First-principles data

* CO₂Sn₂ in I4̄m2, no. 119: MACE-MPA-0+D3(BJ) (machine-learned potential) cell volume per atom 14.8 Å3/atom